{"formula": "a single Ir adatom at a B step (with a triangular microfacet) of Rh(111)", "xc": "transition-state theory on PBEsol", "remark": "the same calculation in r2SCAN+rVV10 missed its lab check on barriers; the adatom is metastable, as it's lower once it enters or rearranges the surface; the prefactor is assumed, and may be tenfold off", "step-edge exchange rate per path for adatom descent at 25 °C [s⁻¹]": 7.1e+10}